At the ωB97M-V//ωB97X-D3(BJ) level, the gas-phase dissociative electron attachment e⁻ + W(vinyl)F5 → W(vinyl)F4⁻ (rearranged) + F (remark: not checked against measurements; a ground state's spin is unsure) shows a thermodynamic threshold (T = 0 K) of 1.88 eV.